First-principles data

Within GW (G0W0@r2SCAN), the rubidium copper oxide RbCuO2 (P21/m) is found to have a calculated bandgap energy of 3.4 eV.

Within LDA, the (001) surface of HfCoGe (Pnma) (3.6 Å film) is found to have a calculated bandgap energy of 0.0 eV.

Within HSE06, a (010)-oriented surface of C1 Fe2 Sc2 Sn2 (C2/m) (5.1 Å thick) is found to have a calculated bandgap energy of 0.0 eV.

Al1 Ga1 P1 Sb1 (Pm) was studied in r2SCAN, where its calculated bandgap energy equals 0.3 eV.

Within HSE06, a (010)-oriented surface of intermetallic Sc2MnRh3 (Cmmm) (13.1 Å thick) is found to have a calculated bandgap energy of 0.0 eV.

A (100)-oriented film of Ge1 La3 N1 (approximately 10 Å thick, indexed in the unit cell of the ordered structure) was studied in LDA, where its calculated bandgap energy equals 0.0 eV.

CuZn2Al (Pmmn) was studied in HSE06, where its calculated bandgap energy equals 0.0 eV.

A (100)-oriented surface of titanium chromium nitride TiCrN (P4/nmm) (4.4 Å thick) was studied in MS1 (remark: doubtful), where its calculated bandgap energy equals 0.0 eV.

Within r2SCAN, intermetallic Sc2HfTiIr3 (Cm) is found to have a calculated bandgap energy of 0.0 eV.

Within PBEsol, a (110) film of Pd2Au8Ag (about 8 Å thick (on the ordered crystal's own axes), with Cu for the outermost Au) is found to have a calculated bandgap energy of 0.0 eV.

Within HSE12s, the (110) surface of MgSc4Al5 (P4/mmm) (6.7 Å film) is found to have a calculated bandgap energy of 0.0 eV.

The (101) surface of Pt2Ag3 (I4/mmm) (8.3 Å film) was studied in HISS, where its calculated bandgap energy equals 0.0 eV.